According to r2SCAN+rVV10 with HSE06 band edges, BaO (100) on VFeSb (100), coincidence cell 2 has a VBO (BaO relative to VFeSb) of -1.68 eV and a CBO (BaO relative to VFeSb) of 0.101 eV.
At the r2SCAN+rVV10 with HSE06 band edges level, GdNbO<sub>4</sub> (010) on TiO<sub>2</sub> (100) [P4<sub>2</sub>/mnm] (remark: 4f levels left out) shows a VBO (GdNbO<sub>4</sub> relative to TiO<sub>2</sub>) of -0.500 eV and a CBO (GdNbO<sub>4</sub> relative to TiO<sub>2</sub>) of 1.31 eV.
According to r2SCAN+rVV10 with HSE06 band edges, triclinic HfZrO<sub>4</sub> (001) [baddeleyite (001)] on MgTiO<sub>3</sub> (01-12) has a VBO (HfZrO<sub>4</sub> relative to MgTiO<sub>3</sub>) of -0.308 eV and a CBO (HfZrO<sub>4</sub> relative to MgTiO<sub>3</sub>) of -0.206 eV.
At the r2SCAN+rVV10 with HSE06 band edges level, CdZnTe<sub>2</sub> (001) [zincblende (100)] on orthorhombic perovskite BaTiO<sub>3</sub> (100) shows a VBO (CdZnTe<sub>2</sub> relative to BaTiO<sub>3</sub>) of 3.10 eV and a CBO (CdZnTe<sub>2</sub> relative to BaTiO<sub>3</sub>) of 1.12 eV.
At the r2SCAN+rVV10 with HSE06 band edges level, SnF<sub>3</sub> (110) on MoSe<sub>2</sub> (0001) shows a VBO (SnF<sub>3</sub> relative to MoSe<sub>2</sub>) of -2.55 eV and a CBO (SnF<sub>3</sub> relative to MoSe<sub>2</sub>) of 0.0215 eV.
At the r2SCAN+rVV10 with HSE06 band edges level, B (10-11) on WSe<sub>2</sub> (0001) shows a VBO (B relative to WSe<sub>2</sub>) of 0.0479 eV and a CBO (B relative to WSe<sub>2</sub>) of 0.685 eV.
At the r2SCAN+rVV10 with HSE06 band edges level, PbBi<sub>2</sub>S<sub>4</sub> (001) on NdOCl (001) (remark: 4f levels left out) shows a VBO (PbBi<sub>2</sub>S<sub>4</sub> relative to NdOCl) of 1.56 eV and a CBO (PbBi<sub>2</sub>S<sub>4</sub> relative to NdOCl) of -3.10 eV.
According to r2SCAN+rVV10 with HSE06 band edges, P4/nmm WO3(001) on P-3m1 BaMg2As2(0001) has a VBO (WO<sub>3</sub> relative to BaMg<sub>2</sub>As<sub>2</sub>) of -2.40 eV and a CBO (WO<sub>3</sub> relative to BaMg<sub>2</sub>As<sub>2</sub>) of -2.31 eV.